Simulation summary

| crystal | space group | system | theory | remark | result |
|---|---|---|---|---|---|
| pristine (111) facet of Ni | - | ordered monolayer of the sulfonic acid C8H18O3S (R-SO3H → RSO3* + ½ H2, R = octyl), 3.85 molecules per nm², 1 per cell | BEEF-vdW on rev-vdW-DF2 geometries | not checked against measurements | ΔE$_{rxn}$ per molecule (vs uncoated surface + gas, negative if favourable) -1.04 eV; bare-surface work function Φ$_0$ 5.28 eV |
| Ni_Mo-V_S defect pair in a free-standing 2H-MoS$_2$ monolayer | - | - | HSE06 hybrid DFT | - | stable defect charge q (E$_F$ = midgap) 0.00 e; most positive thermodynamically stable charge 1 e; lowest thermodynamically stable charge state -1 e |
| a shorted capacitor of tetragonal (P4mm) PbZr0.5Ti0.5O3 (001) between V(001) electrodes | - | 16 cation planes thick, ending in (Zr,Ti)O2 below and PbO above, ordered alloy, bcc V strained to fit the film, single domain | spin-polarized r2SCAN+rVV10 on geometries relaxed without spin | not checked against measurements; the electrode is strained by up to 5.3%; an interface reacted; an energy is sensitive to spin | energy asymmetry between the polar states, E(P$_{up}$) − E(P$_{down}$) 0.52 J/m2 |
| amorphous Ga-Zn oxide (Ga:Zn = 5:1) | - | Zn atom (bonded to 4 O; 3.89 Å from the defect) at an O vacancy (charge 0; the missing O was bonded to 3 Ga; nearest metals Ga at 1.5 Å, Ga at 1.5 Å, Ga at 2.4 Å, Ga at 2.9 Å and Ga at 3.3 Å) | HSE06 on r2SCAN geometries | such values missed their lab check; a learned potential made the glass | electric quadrupole interaction constant C_Q(⁶⁷Zn) 17.2 MHz |
| theta-Al2O3 | C2/m | F on O's site next to Mg on Al's site, in its lowest form at each charge | DD-r2SCAN | not checked against measurements | defect relaxation volume for q = 0 5.3 Å3; biaxial strain coefficient of the formation energy, (001) plane, tensile strain positive, charge state q = 0 -127 meV/%; strain derivative of the defect formation energy under uniaxial tension along [100], charge state 0 -25 meV/% |
| near-interface H interstitial at Al$_2$SiO$_5$ on GaN(0001) | - | 5.0 Å into the amorphous Al2SiO5 from interface 1, the Ga face, (0001), of GaN against Al2SiO5, bonded to 1 O at charge +1, bonded to 1 Si at charge -1 | HSE06 hybrid DFT | one site in one model; the H stays a proton, with its electrons on the stack's own atoms | net spin magnetic moment in charge state 0 1 μB; d(H–O), shortest bond of the H atom, q = 0 1.038 Å; IAO atomic charge of H for the defect in charge state 0 0.30 e; largest atomic Hirshfeld spin population, on Si, charge state 0 0.38 μB |
| AlH$_2$(N(CH$_3$)$_2$) adsorbate on the Al-terminated (100) surface of NiAl | - | - | RPBE//rev-vdW-DF2 | the same calculation in rev-vdW-DF2 missed its lab check | chemisorption or physisorption energy (negative if bound) -2.05 eV; formation energy ΔE$_f$ with respect to solid aluminum and gaseous CH$_4$, NH$_3$ and H$_2$ 0.72 eV |
| aminated (001) surface of monoclinic HfO$_2$ with 3.8 bridging NH$_2$ and 3.8 bridging OH groups per nm² | - | surface O atom (bonded to 2 Hf; accepting an H bond from O; 0.7 Å below the adsorbate-free surface's top heavy atom) beside reacted O3 (split into HO2 (with H from the slab, on Hf) and H2NO (with NH2 from the slab, with no bond to the surface)), coverage 0.95 per nm² | PBEsol ΔSCF on r2SCAN+rVV10 geometries | its lab check passed, but had no case like this; the surface is metastable, as it has a lower form; other products may be lower | BE(O 1s) relative to E$_{vac}$ of the surface prior to adsorption (single-line experimental calibration) 534.21 eV; XPS chemical shift of O 1s from the substrate component -0.60 eV |
| the aqueous cleavage of the Sn-O bond of Sn(OH)3-OIn(OH)2(H2O) (a cluster model of an oxide of In, Ga, Zn or Sn, such as IGZO or ITO) by water | - | 3 further explicit waters, in pure water, hydrolysis | PBE0-D3(BJ)/SMD//B3LYP-D4 | this method missed its lab check; the change with temperature is unreliable; the metal has fewer neighbors than in many solids, so may react far more easily than its film; the metal may hold too few waters; ωB97M-V's barriers on metals are below measured ones; forms with a further bridge, which can be much lower, were left out | per-bond log10 TST rate (rate in s⁻¹) in water alone at T = 160 °C 7.5 |
| amorphous indium-gallium oxide (3:1 In:Ga) | - | In atom (bonded to 6 O at 2.10 to 2.28 Å), defect-free, quenched sample 5 | HSE06 on r2SCAN geometries | such values missed their lab check, which had only other elements; a learned potential made the glass | ¹¹⁵In NMR quadrupolar coupling parameter C_Q -203 MHz |
| interstitial S atom beneath the Al$_3$Ta(110) surface with Al termination | - | 1.4 S atoms/nm², most stable site 2.15 to 5 Å deep | rev-vdW-DF2 | metastable, as a structure with a displaced host atom lies over 1 eV lower | largest atomic displacement in the host lattice 0.64 Å; elastic energy of the host crystal 3.06 eV |
| TiO$_2$:La,W (rutile, 2 La_Ti + 1 W_Ti in 16 f.u.) | - | lowest arrangement found, stress-free, space group P1 | DD-PBE0 on r2SCAN+rVV10 geometries | not checked against measurements; the rutile cell is partly reconstructed; the rutile cell can't hold a distortion that may lower it | theoretical bandgap energy 3.7 eV |
| zircon-type HfSiO$_4$ | - | silicon-on-hafnium antisite, net spin 2 μB at charge +2 and 1 μB at charge +1 | HISS | the same atoms are lower as another defect; such values missed their lab check | relaxation energy in charge state +2, from the equilibrium geometry of charge state +1 1.21 eV; S (q = +2, from the q = +1 geometry) 31; effective vibrational quantum ħΩ at charge +2 along the generalized coordinate Q between charge states +2 and +1 33 meV; relaxation energy in charge state +1, from the equilibrium geometry of charge state +2 1.52 eV; S (q = +1, from the q = +2 geometry) 35; effective vibrational quantum ħΩ at charge +1 along the generalized coordinate Q between charge states +2 and +1 38 meV |
| cubic Y$_2$O$_3$ | - | defect pair of substitutional calcium on the yttrium site and substitutional nitrogen on the oxygen site, charge +1, spin 1/2, on the Y site with 6 O at a mean 2.28 Å, about C1 symmetry | r2SCAN on HSE06 geometries | - | sum of Ca atomic spin populations 0.01 electrons; sum of N atomic spin populations 0.70 electrons; sum of O atomic spin populations 0.26 electrons; sum of Y atomic spin populations 0.02 electrons |
| Cu at the Σ5 (210)[001] symmetric tilt grain boundary in bcc W | - | substituting for W, 1.11 solute atoms per nm² | PBEsol + Landauer transport | the same calculation in r2SCAN missed its lab check on pure metals' clean boundaries; may not be converged | additional specific resistance due to the solute 0 fΩ m²; ASR (area-specific resistance) 1.33 fΩ m²; mean electron reflectivity 55.4 %; areal Landauer conductance 0.4167 ×10¹⁵ S/m² |
| wurtzite Al$_{0.67}$Sc$_{0.33}$N(0001) thin-film capacitor with its top and bottom Pt(111) electrodes shorted together | - | 8 cation planes thick, ordered alloy with zigzag chains of the rarer cation, fcc Pt strained to fit the film, abrupt single-domain model, with Sc in place of all the outermost cations at its top interface, polarized toward the top interface | r2SCAN+rVV10 | not checked against measurements | out-of-plane electric field in the film (negative when opposite to the polarization) 6.3 MV/cm |
| NbBr$_5$* dissociation into NbBr$_4$* and Br* on Si-terminated NbSi$_2$(10$\bar{1}$2) with 16.9 preadsorbed Nb atoms per nm² | - | 1.53 nm² cell | rev-vdW-DF2 | this method missed its lab check on clean surfaces' barriers; the surface itself rearranges; counts from the reactant's rearranged layer; the layer is metastable; the clean surface was searched harder than the layer; only an estimate, as no saddle converged; the clean surface's value is doubtful; the top lies below the separated reactants or products | ΔΔE_TS (covered − clean, each vs. gas phase) -3.94 eV |
| N$_2$H$_4$(ads) → NH$_2$NH(ads) + H(ads) on Mo(110) at a CH$_2$CHCHCH$_2$ precoverage of 1.8 nm⁻² | - | 1.12 nm² cell | optB88-vdW//rev-vdW-DF2 | the same calculation in rev-vdW-DF2 missed its lab check on clean surfaces' barriers; the layer has a lower arrangement that the search missed; any barrier to entering the layer is left out | apparent activation barrier, referenced to the gas-phase reactant -0.86 eV |
| amorphous gallium-zinc oxide (1:2 Ga:Zn) | - | Zn atom (bonded to 4 O; 2.98 Å from the defect) at interstitial H (charge +1; as a hydroxyl; nearest metals Zn at 2.3 Å, Zn at 2.4 Å, Ga at 2.5 Å, Zn at 2.8 Å and Zn at 3.0 Å) | LAK on r2SCAN geometries | such values missed their lab check; a learned potential made the glass; the sign means little, as η is near 1 | electric quadrupole interaction constant C_Q(⁶⁷Zn) 26.5 MHz |
| amorphous In-Ga-Zn-O (In:Ga:Zn = 3:1:1) | - | O atom (neighbours Ga at 1.90 Å (which has 4 O), In at 2.15 Å (5 O), In at 2.32 Å (6 O), In at 2.32 Å (6 O); 2.04 Å from the defect) at an O vacancy (charge +2; the missing O was bonded to 2 In and 1 Ga; nearest metals Ga at 1.8 Å, In at 2.0 Å, In at 2.5 Å, In at 3.4 Å and Zn at 3.5 Å) | LAK on r2SCAN geometries | such values missed their lab check; a learned potential made the glass; includes a lasting rearrangement of the glass | ¹⁷O NMR quadrupolar coupling parameter C_Q -2.66 MHz; η$_Q$ 0.36 |
| splitting of adsorbed Ta(NH)I$_3$ into adsorbed TaNI$_3$ and one hydrogen adatom on the nitrogen-terminated (10$\bar{1}$1) plane of epsilon-phase TaN | - | - | RPBE//rev-vdW-DF2 | this method puts whole depositions too far uphill; a pose with a barely broken bond is lower | ΔE$_{rxn}$ (species adsorbed separately) -1.75 eV |
| AlP | F$\bar{4}$3m | mode I cleavage on (111), cut between atomic planes 2.37 Å apart, with Al outermost on one side and P on the other | PBEsol on rescaled r2SCAN geometries | not checked against measurements; may depend on the slab's thickness | relaxed W$_{sep}$ (1×1 cell, total for the two surfaces) 3.56 J/m2; unrelaxed work of separation (both surfaces combined) 3.64 J/m2 |
| antipolar orthorhombic (Pbca) Hf0.5Zr0.5O2 with Lu on 6.25% of the cation sites and compensating vacancies on 1.56% of the O sites | - | clamped to the polar phase's (001) plane at -2% biaxial strain, in its own lowest orientation, one quasi-random Hf15Zr15Lu2O63 cell | r2SCAN meta-GGA | not checked against measurements | shortest cell edge in the pseudocubic setting 4.960 Å; pseudocubic lattice parameter b$_{pc}$, with a$_{pc}$ ≤ b$_{pc}$ ≤ c$_{pc}$ 5.166 Å; maximum pseudocubic lattice parameter 5.268 Å |
| the aqueous cleavage of the Ge-O bond of Ge(OH)3-OSiH3 (a cluster model of SiGe's oxide) by F⁻ | - | 4 further explicit waters, etchant at 1 mol/L, associative path | ωB97M-V/C-PCM//B3LYP-D4 | this method missed its lab check; the change with temperature is unreliable | log10 of the Eyring rate constant per bond (s⁻¹) at 80 °C and 1 M etchant 4.6 |
| AuAl$_2$ | Fm$\bar{3}$m | vacancy-assisted germanium migration, on Al's site, paired with a vacancy of Al | r2SCAN meta-GGA | this method missed its lab check | diffusion activation energy at constant vacancy concentration 0.89 eV |
| low-density non-crystalline InGaZnO$_4$ (mass density 4.75 g/cm³) | - | O atom (neighbours Ga at 1.82 Å (which has 4 O), Zn at 1.98 Å (4 O), In at 2.15 Å (3 O); 3.28 Å from the defect) at an O vacancy holding one H (charge 0; as H on metal; the missing O was bonded to 1 Ga and 2 Zn; nearest metals Ga at 1.7 Å, Zn at 2.8 Å, Zn at 2.8 Å, In at 3.0 Å and In at 3.6 Å) | HSE06 on r2SCAN geometries | a learned potential made the glass; this form is never the stable one in HSE06 | site-projected s spin magnetisation (PAW sphere) 0.008 electrons; α minus β p-electron population in the atom's PAW sphere 0.074 electrons |
| otherwise clean GaAs(001) surface in its c(4×4)α reconstruction | - | reaction Cl* → Cl(g) (desorption of a radical) at a surface Ga atom, a neighbouring As bears nothing, the dimer is the middle one of its block, 1.28 nm² cell | rev-vdW-DF2//r2SCAN+rVV10 | not checked against measurements | E$_{desorption}$ 3.19 eV |
| (0001) face of beta-Si$_3$N$_4$ carrying 6.0 NH$_2$ sites and 6.0 NH sites per nm² | - | band of the N-H stretch of weakly hydrogen-bonded NH bonded to Ru and Si (one mode per cell) at the reacting site after the step N-H* + Ru(EtCp)(dmpd) → N-Ru(EtCp)* + Hdmpd (dmpd = 2,4-dimethylpentadienyl), 1.5 nm² cell | r2SCAN+rVV10 | such values missed their lab check in r2SCAN+rVV10; the product may have lower forms; rough for a hydrogen-bonded group | anharmonicity-corrected wavenumber (Morse model) 3362 cm-1 |
| the intermediate in the aqueous cleavage of the Si-O bond of Si(CH3)(OH)2-OSiH3 (a cluster model of a low-k organosilicate) by water | - | 6 further explicit waters, in pure water, associative path; at this point: adduct | B3LYP-D4/C-PCM | - | distance between the central Si and the leaving O 1.869 Å |
| reaction Ti(CH3)(NH3)Cp2* → Ti(NH3)Cp2* + CH3* on N/Ti-terminated TiN(100) | - | - | harmonic transition-state theory on RPBE//rev-vdW-DF2 | only an estimate, as no saddle converged | log10(k$_1$/s⁻¹), forward step, T = 200 °C 3.5; log10(k$_1$/s⁻¹), forward step, T = 300 °C 5.3; log10(k$_1$/s⁻¹), forward step, T = 400 °C 6.6; log10 of the reverse rate constant in s⁻¹ at 300 °C, per site at unit coverages 13.1 |
| reaction Ni(CH2CHCH2)(Cp)* → Ni(cyclo[CCHCHCHCH])(CH2CHCH2)* + H* on Ni/Si-terminated NiSi(010) (axes b < a < c) | - | - | harmonic transition-state theory on optB88-vdW//rev-vdW-DF2 | the same calculation in rev-vdW-DF2 missed its lab check on barriers; the barrier may be far too high, as the path may not begin at the reactant's lowest pose | log10(k$_1$/s⁻¹), forward step, T = 200 °C 1.8; log10(k$_1$/s⁻¹), forward step, T = 300 °C 3.8; log10(k$_1$/s⁻¹), forward step, T = 400 °C 5.3; reactive sticking coefficient at 300 °C (log10) 0.0 |
| Fe monomer at a close-packed step on V(110) | - | - | transition-state theory on RPBE with PBEsol's prefactor | the same calculation in r2SCAN+rVV10 missed its lab check on barriers; the adatom is metastable, as it's lower once it enters or rearranges the surface; functionals disagree on its spin | hopping rate per path for step descent at 25 °C 1.1e-07 s⁻¹; hopping rate per path for step descent at 100 °C 0.00094 s⁻¹; hopping rate per path for step descent at 250 °C 29 s⁻¹; hopping rate per path for step descent at 400 °C 9100 s⁻¹ |